Calculated properties

Task: estimate the DFT (r2SCAN) result for the (110) surface of CdZnSb3As (P21/c).
Answer: surface energy per unit area 0.32 J m-2